Calculated properties

formula	symmetry	system	functional	E_form [eV atom⁻¹]	experiment
orthorhombic NaLi2Ba3Lu2YO9	C2221, no. 20	-	r²SCAN+rVV10	-3.02	-
triclinic In3TaO7	P-1, no. 2	-	HSEsol	-2.07	-
Ca4GeSe5	P21/m	-	r2SCAN meta-GGA	-1.88	-
triclinic Ag16InB15O32	P1, no. 1	-	r²SCANh	-1.59	-
rhombohedral Pd3PtAs8	R-3, no. 148	-	r²SCAN+rVV10	-0.42	-
rhombohedral Fe3ZnC	R-3m, no. 166	-	r2SCAN meta-GGA	0.09	-
rhombohedral W3TeSe5	R3m, no. 160	-	r²SCAN+rVV10	-0.51	-
triclinic AuGa6Br6Cl5	P1, no. 1	-	rev-vdW-DF2	-0.80	-
tetragonal Be2SiC2	P42/nmc, no. 137	-	r2SCAN meta-GGA	-0.10	-
tetragonal Nb16N17	I-4m2, no. 119	-	r2SCAN meta-GGA	-1.29	-
perovskite ScVO3	-	-	HSE06 hybrid DFT	-3.21	-
tetragonal ZrNb3SiS4	I4/mcm, no. 140	without spin polarization	r2SCAN meta-GGA	-1.11	-
trigonal TaPt9Pb2	P-3m1, no. 164	-	revTPSS	-0.27	-
trigonal Li2HoYTe4	P-3m1, no. 164	-	r²SCAN+rVV10	-1.53	-
monoclinic K2BeSiS4	C2/c, no. 15	-	r2SCAN meta-GGA	-1.26	-
orthorhombic AlZr3Ge2Se3	Pmmn, no. 59	-	r2SCAN meta-GGA	-1.15	-
Ni4Cu20Be22PbSn	Amm2	-	r2SCAN meta-GGA	-0.13	-
Sr2NiSi2	P21/m	-	r2SCAN meta-GGA	-0.47	-
NaSrP	P-62m	-	r²SCAN+rVV10	-1.00	-
rhombohedral Zn6Sc5N9	R-3m, no. 166	-	DFT-LDA	-1.20	-
WCrGe	I4/mmm	-	r2SCAN meta-GGA	0.13	-
trigonal Cs27Ga11Te10	P3, no. 143	-	r2SCAN meta-GGA	-0.83	-
tetragonal SrTh2ON2	I4/mmm, no. 139	-	r2SCAN meta-GGA	-2.06	-
hexagonal zirconium monoxide	-	-	DFT (PBEsol)	-2.79	-
rhombohedral MgInAlSiO6	R3, no. 146	-	r2SCAN meta-GGA	-2.68	-
trigonal Na2BaMg(PO4)2	P-3, no. 147	-	r2SCAN meta-GGA	-2.81	-
cubic LaPd3O4	Pm-3n, no. 223	-	r2SCAN meta-GGA	-1.54	-
tetragonal Cu16TcB15S32	P-4, no. 81	-	r²SCANh	-0.46	-
orthorhombic sodium nitrate	Pnma, no. 62	-	r²SCAN+rVV10	-1.03	NaNO3 (R-3c): formation enthalpy -467.9 kJ/mol, or -0.9699 eV/atom (298 K)
rhombohedral YAuS2	R-3m, no. 166	-	r²SCAN+rVV10	-1.47	-
monoclinic Tl3LuIn2Se6	C2/m, no. 12	-	r2SCAN meta-GGA	-0.93	-
HgIn2Se2S2	F-43m	-	r²SCAN+rVV10	-0.60	-